Calculated properties

Calculations on the initial uptake of tricarbonyl(2,3-dimethylbutadiene)ruthenium after the inhibitor acetic acid (100 Pa; a full layer wherever it stays) on clean ruthenium (0001) versus OH-terminated amorphous SiO2 (4.1 OH/nm²) (10 Pa precursor partial pressure) with transition-state theory on rev-vdW-DF2//r²SCAN+rVV10 (no better than guessing on published processes) (remark: this method missed its lab check on sticking probabilities; first steps on ideal surfaces, not a film's selectivity; one patch of a glass that a learned potential made; the slab has a lower form; this approach missed its lab check on selectivity; uptake on Ru(0001) is rough; uptake on SiO2 may be too high) yield a lg of the substrate-to-substrate uptake rate ratio, Ru(0001) divided by SiO2, T = 150 °C of -14.5.